[DFT-r2SCAN] LaPtSi [P213]: magnetic moment = 0.00 Bohr magnetons per atom
[DFT-PBE] As1 K3 Pd1 [#63]: magnetic moment = 0.00 Bohr magnetons per atom
[DFT-r2SCAN] Ga1 Gd1 Pt1 [#62]: magnetic moment = 0.00 Bohr magnetons per atom
[DFT-r2SCAN] B2 Ni4 Sc1 [#141]: magnetic moment = 0.00 Bohr magnetons per atom
[DFT-PBE] Al5 H3 O10 Pt2 [#166]: magnetic moment = 0.00 Bohr magnetons per atom
[DFT-r2SCAN] Au2 La3 Pd2 Zn4 [#71]: magnetic moment = 0.00 Bohr magnetons per atom
[DFT-PBEsol] Na4 S11 Zr5 [#10]: magnetic moment = 0.00 Bohr magnetons per atom
[HSEsol] Na2 Si1 Te4 Zn1 [#121]: magnetic moment = 0.00 Bohr magnetons per atom
[r2SCAN+U+rVV10] Cr1 Cs2 F5 K1 [#139]: magnetic moment = 0.00 Bohr magnetons per atom
[DFT-HSE06] Ba3 Br2 O5 Tl2 [#139]: magnetic moment = 0.00 Bohr magnetons per atom
[rev-vdW-DF2] Al2 Hg1 Te4 [#121]: magnetic moment = 0.00 Bohr magnetons per atom
[DFT-r2SCAN] H1 Na1 O1 [#14]: magnetic moment = 0.00 Bohr magnetons per atom
[r2SCAN+U] CdCrF5 [C2/c]: magnetic moment = 0.00 Bohr magnetons per atom
[DFT-HSE06] Ba1 N2 Se2 Ti2 [#71]: magnetic moment = 0.00 Bohr magnetons per atom
[DFT-r2SCAN] Na2EuO3 [Cmmm]: magnetic moment = 0.83 Bohr magnetons per atom
[PBE0] F6 Hf1 Mg1 [#225]: magnetic moment = 0.00 Bohr magnetons per atom